First-principles data

| Crystal | System | Theory | Remark | Nuclear quadrupole coupling constant C_Q of ¹⁷O [MHz] | EFG tensor asymmetry |
|---|---|---|---|---|---|
| amorphous InGaZnO4 of low density (5.24 g/cm³) | O atom (bonded to 3 In at 2.09 to 2.21 Å), defect-free, quenched sample 3 | r²SCAN | such values missed their lab check; a learned potential made the glass | 5.79 | 0.18 |